a free-standing (011) slab of polar orthorhombic (Pca21) Hf0.5Zr0.5O2 with 8 cation layers (polar axis along [001], Hf and Zr ordered in alternate layers, 1×2 supercell, F⁻ adsorbates (positive face) paired with substitutional F_O (negative face), 3 of each per 75 Å²) was studied in r2SCAN on r2SCAN+rVV10 geometries (remark: not checked against measurements; includes the effect of the field from its faces' net charge), where its excess energy per surface area (mean of both faces, relative to the crystal and free HF and H2O at 0 K) equals 0.712 J/m² and its energy relative to the bulk monoclinic (P21/c) phase and free HF and H2O at 0 K equals 262.9 meV per cation.

Within PBEsol on r2SCAN+rVV10 geometries, a free-standing (100) slab of polar orthorhombic (Pca21) HfO2 with 2 cation layers (clean slab with relaxed in-plane lattice vectors, areas from the initial (as-cut) cell, polar axis along [001]) (remark: not checked against measurements; the film left that phase as it relaxed, and what it became depends on the search) is found to have an excess energy per surface area (mean of both faces, relative to the crystal) of 0.818 J/m², an energy relative to the bulk monoclinic (P21/c) phase of 704.7 meV per cation and a magnitude of the difference between its faces' vacuum levels of 0.00 eV.

an unsupported c-ZrO2(111) film (P-43m, 5 cation layers) (after adsorption of 2 H2O per 45 Å² on each of the two surfaces) was studied in r2SCAN on r2SCAN+rVV10 geometries (remark: not checked against measurements; the film left that phase as it relaxed, and what it became depends on the search), where its excess energy per surface area (mean of both faces, relative to the crystal and free H2O at 0 K) equals 0.179 J/m² and its energy relative to the bulk monoclinic (P21/c) phase and free H2O at 0 K equals 162.7 meV per cation.